Simulation summary

According to DFT (r2SCAN), copper scandium selenide (CuSc6Se5) (C2/m, No. 12) has a nearest-neighbour bond length d(Cu–Sc) of 2.57 Å and a nearest-neighbour bond length d(Sc–Se) of 2.73 Å.